{"formula": "WZ InAs", "xc": "PBE+D3", "lowest q = 0 optical phonon frequency ν_opt (minus sign if imaginary) [cm-1]": 37.02}